DFT results

When HfFr$_2$Cl$_6$ (P$\bar{3}$m1) is calculated with PBEsol, the m$_e$* is 1.96 m_e.

When Ge2Sn3C3 (Pm) (+1.5% uniaxial strain along [100], other dimensions held) is calculated with r2SCAN, the nearest-neighbor distance averaged over all atoms is 1.979 angstrom, the shortest center-to-vertex distance in the C coordination polyhedron is 1.539 angstrom and the first-shell C bond distance (max.) is 2.261 angstrom.